First-principles data

compound; case; functional; remark; ν̃_harm [cm^-1]
low-cristobalite SiO2(101) (single-silanol coverage: 4.9 nm⁻²); "band of the rock of CH3 bonded to C (mixed with the skeletal bend at N bonded to two C and Hf; the 7th highest in wavenumber of 7 such; one mode per cell) at the reacting site after the step O-H* + Hf(NEt2)4 → O-Hf(NEt2)3* + HNEt2, 1.6 nm² surface cell"; PBEsol; "such values missed their lab check in r2SCAN+rVV10; the product may have lower forms; less sure, as it couples to atoms that were held"; 355